Calculated properties

crystal & space group & system & theory & remark & result \\
\hline
La2YP2 & #127 & - & GGA-PBEsol & - & V/N 24.5 A^3/atom \\
SrNbNO2 & #46 & substitutional germanium on the nitrogen site, sublattice concentration 1/6 & HSE & doubtful & net magnetic moment of the simulation cell (spin only) 0.000 Bohr magnetons; largest single-site spin moment (m_max) 0.000 Bohr magnetons \\
CsKLiAlH6 & #216 & - & AM05 & - & V/N 13.4 A^3/atom \\
Zn4Si3GeO12 & Cm & - & HSE & doubtful: it includes the strain energy of another functional's geometry & energy relative to the composition-weighted average of ZnSiO3 and ZnGeO3 in their Ibam forms 11.97 meV atom⁻¹ \\